DFT results

Within DD-r2SCANH with spin-orbit coupling, GeSeS (P21/c) is found to have a computed E$_{g}$ of 3.00 eV.

Within r2SCAN, with independent particles, intermetallic Ti$_{3}$Pd$_{4}$ (I4/mmm, No. 139) is found to have a film extinction coefficient at 365 nm of 3.21 and a Re(ñ) of the film at 365 nm of 3.11.